Computed values

- amorphous InGaZnO4 with 6.9 OH groups/nm², surface Ga atom (bonded to 3 O, and to N of the adsorbate; 1.4 Å below the adsorbate-free surface's top heavy atom) beside the adsorbed product of the step O-H* + O-Zr(C5H5)(NMe2)2* → (O)2Zr(C5H5)(NMe2)* + HNMe2 (earlier: ZrCp(NMe2)3 binds at O-H and loses NMe2 as HNMe2), coverage 0.86 × 10¹⁴ cm⁻²: HSE06 ΔSCF on r2SCAN+rVV10 geometries (remark: its lab check passed, but had no case like this; one small patch, and a learned potential made the glass; the surface is metastable, as it has a lower form; its calibration, in a metal, may not carry over; the product may have lower forms) EB(Ga 2p3/2) (adsorbate-free surface E_vac = 0, calibrated to one experimental line) 1122.89 eV